Calculated properties

| Formula | Space group | Case | Functional | Remark | Result |
|---|---|---|---|---|---|
| Zr$_2$AgZn | #123 | - | TPSS | - | DOS within ~0.2 eV of E$_F$ 0.912 states/eV per atom; ⟨v$_F$⟩ 3.375 10⁵ m/s |
| NbSn3Se8 | P2/m | - | rVV10 | - | formation enthalpy -0.40 eV atom⁻¹ |
| In2Ga5P3As4 | R3m | - | AK13 | - | directional harmonic mean hole mass ⟨1/m$_h$*⟩⁻¹ 0.214 mₑ |
| In$_3$GaP$_2$Sb$_2$ | #8 | - | DFT-HSE06 | - | computed band-gap energy 0.32 eV |
| hexagonal PdTe | - | -0.75% uniaxial strain along [0001] | PET-OMat-S (machine-learned potential) | without LO-TO splitting | highest-frequency Γ mode without LO–TO splitting 177 cm⁻¹ |
| NbAu$_2$ | #191 | - | MS-PBEl | - | formation enthalpy -0.27 eV atom⁻¹ |
| LiSeO$_3$F | #12 | - | SevenNet-l3i5+D3(BJ) (machine-learned potential) | - | Voigt–Reuss–Hill shear modulus 8.12 GPa; modulus of elasticity (Hill average) 21.16 GPa; Voigt-Reuss-Hill Poisson ratio ν$_{VRH}$ 0.302 |
| Al7P2As3Bi2 | R3m | - | SevenNet-l3i5 (machine-learned potential) | - | average volume per atom 25.2 Å3/atom |
| Li$_2$SiN$_2$ | #139 | - | DFT (LDA) | - | average volume per atom 13.0 Å3/atom |
| SrNiGe | #129 | - | DFT-PBEsol | - | B$_0$ 36 GPa |
| SrOBr | #12 | at 6 GPa | r²SCAN+D3(BJ) | - | lattice parameter along the a axis 5.883 Å; unit-cell edge length b 5.244 Å; cell parameter along the c axis 7.656 Å; mass density 5.162 g/cm^3; average distance from each atom to its closest neighbor 2.282 Å; min. Br–1NN distance 2.930 Å |
| In$_2$Se$_5$ | #87 | - | MS-PBEl | doubtful | directional harmonic mean hole mass ⟨1/m$_h$*⟩⁻¹ 0.883 mₑ |
| CsCaCuSe$_2$ | #67 | - | DD-RSH-CAM | - | computed band-gap energy 4.27 eV |
| V$_2$Ru$_3$Zn | #123 | - | DFT-r2SCAN | without LO-TO splitting | highest-frequency Γ mode without LO–TO splitting 322 cm⁻¹ |
| SrRuP | #129 | -2.4% biaxial strain in the (001) plane | PBEsol+DMFT | - | largest long-lived d-shell local moment in the paramagnetic state 0.047 Bohr magnetons; maximum equal-time d-shell moment 1.420 Bohr magnetons; quasi-particle mass in units of the bare band mass 1.063 |
| Ti$_2$Hf$_5$C$_7$ | #160 | - | DFT-r2SCAN | without LO-TO splitting | highest-frequency Γ mode without LO–TO splitting 744 cm⁻¹ |